r²SCAN gives SnGeSi₄ (space group I4̄m2) a CBM effective mass of 0.27 m_e.
r²SCAN predicts that NaAl2S3I (space group Cm) (remark: doubtful) has a CBM effective mass of 0.42 m_e.
GGA-PBEsol gives CdNa₂SiSeTe₃ (space group Cm) a CBM effective mass of 0.16 m_e.
DFT-LDA predicts that LiAsCO (space group Cmcm) has a CBM effective mass of 0.85 m_e.
GGA-PBEsol gives BaYAgS2Se (space group Cmcm) a CBM effective mass of 0.82 m_e.
MVS predicts that SrNa₂GeBr₆ (space group R3) has a CBM effective mass of 1.39 m_e.
r2SCAN+D3(BJ)-ATM predicts that SnZr₂HfO₈ (space group P4̄2m) has a CBM effective mass of 1.17 m_e.
HSE06+D3(BJ) gives NbIO₄F₂ (space group P1) a CBM effective mass of 1.13 m_e.
r²SCAN predicts that In₃PAs₂ (space group Pmm2) has a CBM effective mass of 0.03 m_e.
LMBJ gives Hg2SiSe2S2 (space group P1) a CBM effective mass of 0.26 m_e.
TASK predicts that SnSrF₆ (space group Fm3̄m) has a CBM effective mass of 1.02 m_e.
LMBJ gives Mg3Zn2O5 (space group R-3m) a CBM effective mass of 0.41 m_e.
DFT-LDA predicts that AlAgSiS₄ (space group I4̄) has a CBM effective mass of 0.29 m_e.
r2SCAN+rVV10 gives PbAg₂SrCl₆ (space group R3̄) a CBM effective mass of 0.75 m_e.
r2SCAN+D3(BJ)-ATM predicts that Hg2Zn3S2Te3 (space group Imm2) has a CBM effective mass of 0.06 m_e.
DFT-LDA gives Sc₂LiNaSe₄ (space group I4̄) a CBM effective mass of 1.58 m_e.
TASK predicts that Be2Cd2SeTe3 (space group Amm2) (remark: doubtful) has a CBM effective mass of 0.22 m_e.
mBJ gives AlAuS₂ (space group I4̄2d) a CBM effective mass of 0.25 m_e.
r²SCAN gives Hg₃ZnCa₄As₄ (space group P1) a CBM effective mass of 0.23 m_e.
DFT-LDA gives TlPtTa (space group F4̄3m) a CBM effective mass of 0.72 m_e.
r2SCAN+rVV10 gives InNaGeO₄ (space group I4̄) a CBM effective mass of 0.40 m_e.
GGA-PBEsol gives ordered In₀.₄Al₀.₆P (space group I4̄m2) a CBM effective mass of 0.37 m_e.
LAK gives BaBeSbH (space group P3m1) a CBM effective mass of 0.64 m_e.
DFT-LDA predicts that Cs3Au2Br (space group Immm) has a CBM effective mass of 0.45 m_e.